First-principles data

According to r²SCAN, the v_Zn× defect in ZnAu2Hf4 (Cmmm) has a change of the net moment by a vacancy of 0.00 μB.
According to r²SCAN, a neutral Se vacancy in Sr4Al2Sb2Se3 (R-3m) has a change of the net moment by a vacancy of 0.00 μB.
According to r²SCAN, the v_O× defect in double perovskite TaCoCa2O6 has a change of the net moment by a vacancy of 2 μB.
According to r²SCAN+rVV10, the v_S× defect in Sm5Sr16K3As2S22 (Cm) (remark: 4f moments left out) has a change of the net moment by a vacancy of 0.00 μB.
According to r²SCAN, the v_O× defect in CdTeO4 (Pbcn) has a change of the net moment by a vacancy of 0.00 μB.
At the r²SCAN level, the v_Al× defect in AlHf2C MAX phase (P63/mmc) shows a change of the net moment by a vacancy of 0.00 μB.